| formula | space group | case | theory | result |
|---|---|---|---|---|
| MoSi2-type Ti2Pd | I4/mmm | +1.5% biaxial strain in the (001) plane | PBEsol | density of states N(E) averaged over approximately E$_F$ ± 0.2 eV 0.617 states/eV per atom; mean Fermi speed 4.226 10⁵ m/s; unscreened plasma energy averaged over polarisation directions 4.505 eV; free-carrier plasma energy in the ab plane 4.788 eV; free-carrier plasma energy in the c direction 3.877 eV; orientation-averaged ρλ product 11.24 10⁻¹⁶ Ω m² |
| hexagonal Ru$_2$PtNi | P$\bar{6}$m2 | - | WC | mean Fermi speed 3.122 10⁵ m/s |